| Formula | Space group | Functional | Result |
|---|---|---|---|
| hexagonal yttrium scandium rhenium telluride (Y3Sc3ReTe2) | #189 | DFT (r2SCAN) | transport spin polarization (negative if minority spins dominate) 0.0 %; lowest plasma frequency ω_p along any direction 1.64 eV; max. eigenvalue of the ω_p tensor 1.97 eV; resistivity scaling figure of merit ρ_0 × λ 38.4 10⁻¹⁶ Ω m²; best-axis resistivity scaling figure of merit ρ_0 × λ 28.8 10⁻¹⁶ Ω m²; worst-axis ρλ product 46.2 10⁻¹⁶ Ω m² |
| monoclinic lithium beryllium iodide (Li3Be2I7) | #12 | r2SCAN+rVV10 | volume per atom 31 A^3/atom |